Calculated properties

With PBEsol, we obtain for Mo substituting for W at the tetragonal WSi2(110)/Ti-terminated TiN(111) coincidence interface (area per solute 0.71 nm², supercell with 4:9 surface cells, rotation angle 0.2°, in-plane strains in TiN of 1.2% and 0.4%) (remark: the same calculation in r2SCAN missed its lab check; an idealized interface, with no sites tried inside the TiN; the conductor would break within itself first) a Δ(2γ_int) per solute atom in the Rice-Wang model, solute on the TiN fracture surface (negative = embrittling) of 3.80 eV.
With RPBE, we obtain for interstitial F at the metastable form of the coincidence interface of C54 TiSi2(001) with N-terminated wurtzite AlN(000-1) (interfacial area of 0.79 nm² per solute, 4:9 surface-cell matching, rotated 0.1°, strains of 2.5% and 1.9% applied to AlN, a the shortest and c the longest lattice axis) (remark: the same calculation in r2SCAN missed its lab check; an idealized interface, with no sites tried inside the AlN; the clean interface may be only metastable; a lower, rearranged form on a fracture surface isn't counted; the conductor would break within itself first; the fracture surfaces are metastable; includes a transfer of charge that parted faces wouldn't have) a Δ(2γ_int) per solute atom in the Rice-Wang model, solute on the AlN fracture surface (negative = embrittling) of 1.27 eV.